Simulation summary

Formula  Space group  Theory  Density of states within about 0.4 eV of the Fermi level [states/eV per atom]
vanadium boride (VB2)  P6_3/mmc  HSE06  0.155
Zr6CB5  P4/mmm  HISS  0.443